Computed values

Formula  Space group  Method  Result
CaCuScTeSe2  Cmcm, no. 63  DFT (r2SCAN)  field gradient Vzz (Te) 7.90 ×10²¹ V/m²; field gradient's asymmetry (Te) 0.22; field gradient Vzz (Se) 6.60 ×10²¹ V/m²; field gradient's asymmetry (Se) 0.55
Sr2Cu15Ga2  R-3m  DFT (r2SCAN)  mean Bader basin volume (Sr) 17.0 Å³; mean Bader basin volume (Cu) 14.0 Å³; mean Bader basin volume (Ga) 14.8 Å³
sodium chromium oxide Na2Cr2O7  P-1, no. 2  DFT (r2SCAN)  energy of formation -1.96 eV/atom
cesium thallium chloride Cs2TlCl5  Pnma, no. 62  r2SCAN+rVV10  calculated band gap 2.27 eV
zirconium manganese antimonide Zr5MnSb2  I4/mcm, no. 140  DFT (r2SCAN)  bulk modulus 112 GPa
Sc-Pd-Zn compound ScPd5Zn4  P4/mmm, no. 123  DFT (r2SCAN)  unscreened plasma energy of free electrons 5.49 eV; least unscreened plasma energy over polarisations 3.69 eV; lowest plasmon 11.41 eV; plasmonic quality −ε1/ε2 at 633 nm 0.72; sunlight absorbed by an opaque piece 34 %; daylight through a 10 nm film 39 %
Ba2MnTaO6  I4/mmm  r2SCAN+U  quadrupole coupling size (Mn) 14.9 MHz; highest NQR line (Mn) 4.48 MHz; field gradient Vzz (Ta) -22.0 ×10²¹ V/m²; field gradient's asymmetry (Ta) 0.00; quadrupole coupling size (Ta) 1685 MHz; highest NQR line (Ta) 361 MHz
Sr2AcSbO6  P2_1/c, no. 14  DFT (r2SCAN)  energy of formation -2.81 eV/atom